Computed values

[PBEsol] In2Ga5Sb7 (I-4m2), Hg substituting for Ga (site 2 of 3), 1 in 10: energy of substitution = 0.74 eV
[SevenNet-l3i5 (machine-learned potential)] MoCo₂ (Cmcm, no. 63): softest optical mode frequency at q = 0 (negative if unstable) = 77.10 cm-1
[PET-OMAD-S (machine-learned potential)] Hf₄ZrSnN₈ (Amm2, no. 38): ΔHf = -1.42 eV/atom
[r2SCAN] In₂Al₃As₅ (Cm, no. 8), neutral Al antisite on the As site (Al_As) (site 3 of 5), 30-atom cell, from the pure elements: defect formation enthalpy ΔHf = 3.72 eV
[HSE06] Sc₂Pd₂Ge₃ (010) (Cmcm, no. 63), 8.8 Å film: average DOS within approximately ±0.2 eV of the Fermi level = 0.422 states/eV per atom
[SCAN+rVV10] Ag9Cu (P4/m), (110) surface, 4.5 Å film (remark: doubtful: the k-mesh, or the interpolation on it, may be too coarse): average DOS within approximately ±0.2 eV of the Fermi level = 0.234 states/eV per atom
[r2SCAN+SOC] La₄SnAsS₂ (P2/m, no. 10), neutral interstitial H (Hᵢ), 32-atom cell: average DOS within approximately ±0.4 eV of the Fermi level = 0.297 states/eV per atom
[PET-OMAD-S (machine-learned potential)] Nb₂MoAl (Ama2, no. 40): bulk modulus B0 = 165 GPa
[HSE06] MgZrSb₂ (101̄0) (P3̄m1, no. 164), 7.1 Å film (remark: doubtful: this k-mesh is coarse for a metal): ionisation energy = 4.81 eV
[PBEsol] Si₃Ge₂Sn (010) (Cm, no. 8), 4.0 Å film, hydrogen-capped: EA = 3.07 eV
[PBEsol] Ni₂AuIn (Fm3̄m, no. 225): R(589 nm) = 47.35 %, index of refraction at 589 nm = 2.272, extinction coefficient at 589 nm = 2.560, index of refraction at 193 nm = 1.453, extinction coefficient at 193 nm = 2.036
[OFR2] Ti4AuZnC2 (P-6m2): average DOS within approximately ±0.4 eV of the Fermi level = 0.674 states/eV per atom
[LDA] NbRu₂Al (110) (P4/mmm, no. 123), 8.7 Å film: WF = 4.83 eV
[PET-OMat-S (machine-learned potential)] BaLaCuS₂Se (Cmcm, no. 63), neutral interstitial S (Sᵢ), 36-atom cell, from the pure elements: defect formation enthalpy ΔHf = 0.59 eV
[HSE06] keatite (SiO2) (P43212): theoretical max. energy gap near EF = 7.590 eV, theoretical occupied-unoccupied gap = 7.590 eV; vs experiment: SiO2 (phase not stated): band gap = 9.0 eV (300 K)
[r2SCAN] Ir7Rh2 (P-31m), (11-20) surface, 4.7 Å film: WF = 5.25 eV
[r2SCAN] Ca₃LaGe₂ (Pmc2₁, no. 26): average DOS within approximately ±0.4 eV of the Fermi level = 0.699 states/eV per atom
[r2SCAN] L12 FePd3 (Pm-3m): average volume per atom = 14.4 Å³ per atom
[LDA] WMoS3Se (P-6m2), V substituting for W (site 2 of 2), 1 in 6 (remark: doubtful: it includes the strain energy of another functional's geometry): energy of substitution = -0.26 eV
[PET-OMAD-S (machine-learned potential)] Pd₂Au₅AgHg (Cm, no. 8): average volume per atom = 16.6 Å³ per atom
[r2SCAN] Ba₂Ga₃Si (Fmmm, no. 69) (remark: doubtful: two programs disagree under PBEsol): lattice parameter along the a axis = 8.672 angstrom
[PBEsol] HfNb₂P (010) (Cmcm, no. 63), 4.9 Å film: theoretical electronic band gap = 0.00 eV
[r2SCAN] Mo₅Ru₈Co (Cm, no. 8), Pb dopant on a Mo site (Pb_Mo) (next to 8 Mo and 4 Ru), 1 in 15: lattice parameter along the a axis = 22.71 angstrom, lattice parameter b = 2.740 angstrom, cell parameter along the c axis = 6.398 angstrom, average distance from the dopant site to its 12 nearest neighbors = 2.833 angstrom, change in average atomic volume = 1.029 %
[HSE06] B-type scandium oxide, Cd dopant on a Sc site (Cd_Sc) (site 2 of 3), 1 in 18: theoretical max. energy gap near EF = 4.394 eV, theoretical occupied-unoccupied gap = 0.363 eV, net spin magnetization integrated over the cell = 1 Bohr magnetons, largest atomic spin magnetic moment = 0.283 Bohr magnetons; vs experiment: undoped Sc2O3 (bixbyite, Ia-3): band gap = 6.3 eV